Simulation summary

compound  symmetry  system  method  result
Cd3Mn2Te5  I-4m2  at 300 K  r²SCAN+rVV10  lattice thermal conductivity 3.7 W/(m K); isotopically pure lattice thermal conductivity 3.8 W/(m K); lattice thermal conductivity in 100 nm grains 1.9 W/(m K); lattice thermal diffusivity 3.1 mm²/s; isochoric heat capacity 1.22 MJ/(m³ K); heat capacity weighted anharmonic linewidth percent of frequency 1.9
SrGe4O9  P321  evaluated at temperature T = 600 K  r2SCAN  lattice thermal conductivity (a) 0.98 W/(m K); lattice thermal conductivity (b) 0.98 W/(m K); lattice thermal conductivity (c) 2.3 W/(m K)
AlGaO3  Pna2_1  evaluated at temperature T = 600 K  r2SCAN  lattice thermal conductivity (a) 2.2 W/(m K); lattice thermal conductivity (b) 1.9 W/(m K); lattice thermal conductivity (c) 1.8 W/(m K)
ZrSrTeO6  P-31c  evaluated at temperature T = 300 K  r2SCAN  lattice thermal conductivity (a) 5.8 W/(m K); lattice thermal conductivity (b) 5.8 W/(m K); lattice thermal conductivity (c) 3.2 W/(m K)